crystal & symmetry & theory & remark & BaO–BaTe mixing energy (Fm-3m endmembers as reference) [meV/atom] \\
\hline
Ba2OTe & P4/mmm & SCAN & doubtful: it includes the strain energy of another functional's geometry & 565.7 \\